CuGaO₃ (R3̄) by r2SCAN+rVV10 => magnetic moment 0.00 μB/atom
MnO(OH)₂ (manganese(IV) oxyhydroxide) (Ama2) by r2SCAN+U => magnetic moment 0.00 μB/atom